First-principles data

Calculations on the band of the antisymmetric Si-Cl stretch of Cl bonded to Si (2 modes per cell) at the reacting site after the step O-H* + Si2Cl6 → O-Si(SiCl3)Cl2* + HCl (SiCl3 = trichlorosilyl) on OH-covered monoclinic HfO2(-111) (2.3 terminal OH nm⁻², 2.3 bridging OH nm⁻²) (1.3 nm² cell) with GGA-PBEsol (remark: the product may have lower forms) yield a mean length of the stretching bonds of 2.056 Å.
With HSE, we obtain for a near-interfacial C_i defect in the Al2O3-on-4H-SiC(0001) structure (1.7 Å into the amorphous Al2O3 from interface 2, the C face, (000-1), of 4H-SiC against Al2O3, bonded to 1 Al + 2 O at charge 0, bonded to 2 Al + 1 O at charge -4) (remark: one site in one model) a net spin moment (charge state 0) of 0.00 μB, a length of the C atom's shortest bond, to O (charge state 0) of 1.261 Å and an intrinsic atomic orbital (IAO) charge of the C atom (charge state 0) of 0.29 e.
Calculations on the aqueous oxidation of the Si-H bond of Si-H on the dimer of a nine-atom cage cut from Si(100) and capped with H (a cluster model of silicon) by H2O2 with F⁻ (3 further explicit waters, etchant at 1 mol/L, its parts already together, multistep oxidation) with ωB97M-V/SMD//B3LYP-D4 (remark: this method missed its lab check) yield a Gibbs energy barrier at 25 °C (largest rise from the reactants or any minimum reached first) of 130.8 kJ/mol and a log10 of the Eyring rate per bond in s⁻¹ (25 °C, 1 mol/L of preassociated etchant) of -10.1.
With LAK on r²SCAN geometries, we obtain for an O atom (bonded to 1 In, 1 Ga and 1 Zn at 1.83 to 2.14 Å) in amorphous phase of In-Ga-Zn-O with 2:1:3 cation stoichiometry (defect-free, quenched sample 4) (remark: such values missed their lab check; a learned potential made the glass; the sign means little, as η is near 1) a quadrupole coupling C_Q of ¹⁷O of -3.69 MHz.
With CCSD(T)//ωB97X-D3(BJ), we obtain for the gas-phase reaction TaF5 + PH3 → Ta(PH2)F4 + HF (remark: the same calculation in ωB97M-V missed its lab check on activation energies; the saddle lies below the separated products; its basis overbinds saddles with such heavy atoms, so the barrier is probably too low) an activation enthalpy at 298 K (from separated reactants, singlet path) of 118.7 kJ/mol.
With r²SCAN, we obtain for the N_O point defect near the interface of SiO2 on Si3N4 (1.4 Å into the amorphous SiO2 from interface 2, at a site bonded to 2 Si, Fermi level at the VBM of amorphous Si3N4, against N2 molecules and O2 molecules) (remark: one site in one model; not checked against measurements) a formation energy (charge +1) of 5.55 eV, a formation energy (charge 0) of 4.94 eV and a formation energy (charge -1) of 5.59 eV.
Calculations on the second intermediate in the aqueous cleavage of the Si-O bond of Si(CH3)2(OH)-OH (a cluster model of a low-k organosilicate) by water (3 further explicit waters, in pure water, associative path; at this point: adduct) with ωB97M-V/SMD//B3LYP-D4 yield a Si-O Wiberg bond order (bond to the leaving group) of 0.60, an intrinsic atomic orbital charge on the central Si of 1.66 e and an intrinsic atomic orbital charge on the leaving O of -0.84 e.
With HISS, we obtain for interstitial B in quartz (SiO2) [#154] (net spin 1 μB at charge 0 and 0 μB at charge -1, in a metastable form at charge 0) (remark: one charge is never the lowest (negative U); one vibration describes it poorly; such values missed their lab check) a Huang Rhys factor (charge 0, from the geometry of charge -1) of 41, an effective phonon energy (charge 0, along the 0/-1 configuration coordinate) of 33 meV, a Huang Rhys factor (charge -1, from the geometry of charge 0) of 44, an effective phonon energy (charge -1, along the 0/-1 configuration coordinate) of 45 meV and an emission width at 0 K (hole capture at charge -1) of 0.59 eV.
With RPBE, we obtain for Ru1 Si1 [#221] (in compression along [100], other stresses relaxed) (remark: not checked against measurements; in r2SCAN an instability sets in before the peak) an ideal compressive strength (first peak of the true stress) of 87.7 GPa and an engineering compressive strain at the peak stress of 16 %.
With r²SCAN molecular dynamics, we obtain for the N recoil in B1 N1 [#216] (bonded to 4 B, 184-atom cell at 0 K, kicked about 3° off [-1-1-1], 3° from pointing at a bonded neighbour, on a line that passes 0.1 Å from the B atom 1.6 Å ahead) (remark: not checked against measurements; run without spin, though a magnetic state lies lower) an energy stored in the relaxed damage (after a recoil of 97.2 eV) of 20.23 eV.
With r²SCAN, we obtain for (Sc, W) co-doped monoclinic ZrO2 (P21/c) with 12.5% Sc and 6.25% W on the cation sites (stress-free, one quasi-random Zr26Sc4W2O64 cell) (remark: not checked against measurements) an energy relative to the polar Pca21 phase of -55.8 meV per formula unit.
Calculations on a pair made of substitutional Sn on the Ga site and substitutional O on the As site in As1 Ga1 (charge 0, C3v symmetry) with RPBE at r²SCAN's lattice yield a mean distance from O to 3 Ga neighbours (for the defect's O, 64-site cell, one k-point) of 2.023 Å.
Calculations on interstitial O near the interface of amorphous HfO2 on amorphous InGaZnO4 (5.5 Å into the amorphous HfO2 from interface 2, bonded to 2 Hf + 1 O at charge +2, bonded to 3 Hf at charge -2) with TASK (remark: one site in one model; the glass itself may hold the carrier; the defect moves or rebonds away from this site; the same calculation in HSE06 missed its lab check) yield a transition level above valence band of amorphous InGaZnO4 (+2/0) of 0.31 eV.
Calculations on the reaction TiCpCl3* → TiCl3* + (Cp)* on Al-terminated Al3Ti(110) precovered with 17.1 H per nm² (1.4 nm² cell) with RPBE//rev-vdW-DF2 (remark: the layer rearranges into a higher form than its reference, and a lower one may exist; the search may have missed a lower arrangement of the layer; the path may rise further; only an estimate, as no saddle converged; the reactant is unbound in this method, so this means little) yield an activation barrier from the adsorbed reactant of 1.52 eV.
Calculations on Si2Cl6 on the Si-terminated TiSi2(111) slab (Strukturbericht C54, initial Cl adatom density 8.8 per nm²) (1.36 nm² cell) with rev-vdW-DF2 (remark: this method missed its lab check on clean surfaces; the surface itself rearranges; the layer rearranges into a lower form than its reference; the layer has a lower arrangement that the search missed; the search may have missed a lower arrangement of the layer; may include a further rebuilding of the surface) yield an adsorption energy (negative if bound) of -0.46 eV and a change in adsorption energy from the clean surface (positive if weaker) of 0.03 eV.
With r²SCAN, we obtain for P on Si's site next to interstitial H in 3C-SiC [F-43m] (3C polytype, charge 0, C3v symmetry, local vibrational mode: the highest of 4 found about its light atoms, 2-fold degenerate) (remark: the defect has a further local mode, which wasn't calculated) a share of the mode's kinetic energy (on the defect's H) of 0.94.
With LAK on r²SCAN geometries, we obtain for an O atom (bonded to 2 In and 1 Ga; 3.66 Å from the defect) at interstitial H (charge +1; as a hydroxyl; nearest metals Ga at 2.4 Å, Ga at 2.4 Å, Ga at 3.0 Å, Ga at 3.1 Å and In at 3.4 Å) in amorphous In-Ga-O with In:Ga = 1:2 (remark: such values missed their lab check; a learned potential made the glass) a quadrupole coupling C_Q of ¹⁷O of 3.87 MHz.
With HSE06 on r²SCAN geometries, we obtain for a Ga atom (neighbours O at 1.86, 1.87, 1.97 and 2.01 Å; H at 1.69 Å; nearest metal In at 3.19 Å; 1.69 Å from the defect) at an O vacancy holding one H (charge +1; as H on metal; the missing O was bonded to 3 In and 1 Ga; nearest metals Ga at 1.8 Å, In at 2.2 Å, In at 2.3 Å, In at 2.8 Å and Ga at 3.4 Å) in amorphous In-Ga-O with In:Ga = 3:1 (remark: such values missed their lab check; a learned potential made the glass) a quadrupole coupling C_Q of ⁷¹Ga of -18.7 MHz and a field-gradient asymmetry η of 0.87.
With r²SCAN, we obtain for an O atom (bonded to 1 In, 1 Ga and 2 Zn; 2.75 Å from the defect) at an O vacancy holding two H (charge 0; as two H on metals; the missing O was bonded to 2 In and 2 Zn; nearest metals Zn at 1.8 Å, In at 2.2 Å, In at 2.4 Å, Zn at 2.6 Å and Ga at 3.3 Å) in amorphous phase of In-Ga-Zn-O with 1:1:2 cation stoichiometry (remark: not checked against measurements; a learned potential made the glass; with the core hole its sign may differ) an initial-state O 1s binding-energy shift (relative to its element's mean in the defect-free film) of 0.18 eV and an initial-state O 1s binding-energy shift (relative to the same atom without the defect) of 0.00 eV.
Calculations on a surface Co atom (bonded to 7 Si, and to In of the adsorbate; 0.6 Å below the adsorbate-free surface's top heavy atom) beside intact adsorbed InMe3 on clean Si-Co-Si trilayer-terminated CoSi2(111) (coverage 0.91 per nm²) with PBEsol ΔSCF on r²SCAN+rVV10 geometries (remark: its lab check passed, but had no case like this; at best metastable, as a reacted form is lower) yield a core-level Co 2p3/2 binding-energy shift (relative to the substrate's own line) of -0.24 eV.
Calculations on AlN:Zn,Zr (16.7 and 16.7 cat%, respectively), layered hexagonal structure with the layers fixed flat (clamped to the wurtzite phase's (0001) plane at +2% biaxial strain, one quasi-random Al32Zn8Zr8N48 cell) with r²SCAN (remark: the same calculation in HSE06 missed its lab check) yield a computed band gap (counting any defect levels) of 0.9 eV.
Calculations on a surface O atom (bonded to 5 Mg, and to Ti of the adsorbate; 0.2 Å above the adsorbate-free surface's top heavy atom) beside intact adsorbed Ti(OiPr)4 on clean MgO(100) (coverage 0.57 per nm²) with r²SCAN on r²SCAN+rVV10 geometries yield a Bader charge of O (ground state) of -1.41 e and a Bader charge of O (with the core hole, counting its charge) of -0.86 e.
With LAK on r²SCAN geometries, we obtain for an O atom (bonded to 1 In and 3 Zn; 3.60 Å from the defect) at interstitial H (charge +1; as a hydroxyl; nearest metals Zn at 2.2 Å, Zn at 2.4 Å, Zn at 2.4 Å, Zn at 2.7 Å and In at 2.7 Å) in amorphous In-Zn oxide (In:Zn = 1:5) (remark: such values missed their lab check; a learned potential made the glass; includes a lasting rearrangement of the glass; the sign means little, as η is near 1) a quadrupole coupling C_Q of ¹⁷O of 2.19 MHz.
With DD-r²SCAN, we obtain for a pair made of a missing Si atom and substitutional Sb on the Si site in zinc-blende Si0.5Ge0.5 (an ordered alloy, net spin 0 μB at charge +1 and 1 μB at charge 0) (remark: the same atoms are lower as another defect; the spin is unsure; such values missed their lab check) a relaxation energy (charge +1, from the geometry of charge 0) of 0.09 eV, a Huang Rhys factor (charge +1, from the geometry of charge 0) of 7.0, an effective phonon energy (charge +1, along the +1/0 configuration coordinate) of 12 meV, a relaxation energy (charge 0, from the geometry of charge +1) of 0.10 eV, a Huang Rhys factor (charge 0, from the geometry of charge +1) of 7.9 and an effective phonon energy (charge 0, along the +1/0 configuration coordinate) of 13 meV.
Calculations on CH3OH adsorbed on I-precovered Mo(110) with 5.3 I atoms per nm² (1.12 nm² cell) with rev-vdW-DF2 (remark: this method missed its lab check on clean surfaces; the layer rearranges into a higher form than its reference, and a lower one may exist) yield an adsorption energy (negative if bound) of -0.70 eV and a change in adsorption energy from the clean surface (positive if weaker) of 0.14 eV.
With r²SCAN+rVV10, we obtain for Mo-site Lu in free-standing 2H-MoS2 single layer (remark: not checked against measurements) a formation energy when neutral (from hcp Lu and bcc Mo) of 0.66 eV.
With DFT-LDA, we obtain for Sc-doped polar orthorhombic ZrO2 (Pca2₁) with Sc on 12.5% of cation sites and charge-compensating vacancies on 3.12% of O sites (clamped to the polar phase's (001) plane at +2% biaxial strain, in its own lowest orientation, one quasi-random Zr28Sc4O62 cell) (remark: not checked against measurements; the polar phase is strongly distorted) an energy relative to the polar Pca21 film of -12.9 meV per formula unit.
With optB86b-vdW, we obtain for a parallel bilayer of H-WTe2 on HfS2 sliding from AbC AbA to AbC BcB stacking (sites lettered from the bottom, anions in capitals, strained to a common lattice) (remark: not checked against measurements; rough, as the gap is nearly or fully closed; sensitive to the choice of valence shells) an interlayer binding energy (in AbC AbA stacking) of 24.08 meV/Å², a sliding barrier (out of AbC AbA stacking) of 21.15 meV per unit cell, a sliding barrier per area (out of AbC AbA stacking) of 1.919 meV/Å², a sliding barrier (out of AbC BcB stacking) of 10.88 meV per unit cell and a peak interlayer shear stress (out of AbC AbA stacking) of 439 MPa.
With harmonic transition-state theory on RPBE//rev-vdW-DF2, we obtain for the reaction CH3NH* → CH2NH* + H* on Al/Ru-terminated RuAl(110) a log10 of the forward rate constant in s⁻¹ (200 °C) of 6.7, a log10 of the forward rate constant in s⁻¹ (300 °C) of 7.7, a log10 of the forward rate constant in s⁻¹ (400 °C) of 8.4 and a log10 of the backward rate constant in s⁻¹ (300 °C, per site at unit coverages) of 5.3.
Calculations on a pair made of a substitutional In impurity and a substitutional Au impurity in Si (charge 0, spin 1, about C3v symmetry, nucleus: Si with 3 Si at 2.34 to 2.36 Å and 1 Au at 2.40 Å, 2.4 Å from the atom with the most spin, mean of 3 alike) with HSE (remark: the ground state is unsure; the isotropic part lacks core polarization) yield an isotropic ²⁹Si hyperfine coupling a of -36.8 MHz and an axial ²⁹Si hyperfine coupling b (A∥ = a + 2b) of -15.1 MHz.
With RPBE on rescaled rev-vdW-DF2 geometries, we obtain for subsurface interstitial H beneath the Mo/Si-terminated tetragonal MoSi2(110) surface (1.9 H atoms/nm², most stable site up to 2.15 Å deep) (remark: the same calculation in rev-vdW-DF2 missed its lab check on pure metals) an absorption energy (H taken from gaseous ½ H2, negative if exothermic) of 0.98 eV and an energy relative to H on the surface of 1.11 eV.
With r²SCAN, we obtain for a Ga atom (bonded to 4 O; 2.89 Å from the defect) at an O vacancy with one H 2.3 Å away (charge -1; as H on metal; the missing O was bonded to 2 In and 1 Ga; the metals nearest to the vacant site are Ga at 1.4 Å, In at 1.8 Å, In at 2.2 Å, Ga at 3.3 Å and Zn at 3.5 Å) in amorphous InGaZnO4 generated with a cooling rate of 3 K/ps (remark: such values missed their lab check; a learned potential made the glass; metals trap two of the electrons, and in HSE06 such forms are almost never as stable as charge +1) a quadrupole coupling C_Q of ⁷¹Ga of 12.1 MHz and a field-gradient asymmetry η of 0.63.